Calculated properties

With PBEsol, we obtain for the (11-20) surface of TaMo2CN2 [P-6m2] (5.8 Å film) a density of states within about 0.2 eV of the Fermi level of 0.556 states/eV per atom.
With LDA, we obtain for the (100) surface of YbRu2Si2 [I4/mmm] (8.3 Å film) a density of states within about 0.2 eV of the Fermi level of 0.555 states/eV per atom.
With TM, we obtain for Pd5Ag3 [Fmmm] a density of states within about 0.2 eV of the Fermi level of 0.759 states/eV per atom.
With r2SCAN, we obtain for Hf4GePN2(11-20) [P-6m2] (4.9 Å thick) a density of states within about 0.2 eV of the Fermi level of 0.336 states/eV per atom.
Calculations on Ca3Au4Ge2 [C2/m] with HSE06 yield a density of states within about 0.2 eV of the Fermi level of 0.362 states/eV per atom.
Calculations on Pd8Al(001) [I4/mmm] (7.7 Å thick) with r²SCAN+D3(BJ)-ATM+SOC yield a density of states within about 0.2 eV of the Fermi level of 1.119 states/eV per atom.
With HISS, we obtain for the (100) surface of Zr2ZnAl [I4/mmm] (4.3 Å film) a density of states within about 0.2 eV of the Fermi level of 1.363 states/eV per atom.
Calculations on Mo2RhNi [Pmmm] with HISS yield a density of states within about 0.2 eV of the Fermi level of 0.451 states/eV per atom and a mean Fermi velocity of 5.343 10⁵ m/s.
Calculations on the (11-20) surface of Ti2GaC [R3m] (9.1 Å film) with r²SCAN+SOC yield a density of states within about 0.2 eV of the Fermi level of 0.672 states/eV per atom.
Calculations on a two-dimensional crystal of TaPtSe2Te2 [Pm] (layer count 2) with LDA (remark: doubtful: the average over energy may be far from the value at the Fermi level itself, and can even change the other way) yield a density of states within about 0.2 eV of the Fermi level of 0.584 states/eV per atom.
Calculations on Ta5Mn4Rh [P4/mmm] with r²SCAN+rVV10 yield a density of states within about 0.2 eV of the Fermi level of 0.583 states/eV per atom.
Calculations on YSc2Al6(10-10) [P6/mmm] (6.7 Å thick) with HSE06 (remark: doubtful) yield a density of states within about 0.2 eV of the Fermi level of 0.490 states/eV per atom.
Calculations on Zr4Cu3 [I4/mmm] with r2SCAN yield a density of states within about 0.2 eV of the Fermi level of 0.615 states/eV per atom.
With r²SCAN+D3(BJ), we obtain for a two-dimensional crystal of Zr2TaSe5Te [Cm] (layer count 2) a density of states within about 0.2 eV of the Fermi level of 0.357 states/eV per atom.
Calculations on Ti2MoNi(110) [P4/mmm] (6.6 Å thick) with HSE06 yield a density of states within about 0.2 eV of the Fermi level of 0.700 states/eV per atom.
With LDA, we obtain for Au3GaSn [P21/m] a density of states within about 0.2 eV of the Fermi level of 0.351 states/eV per atom.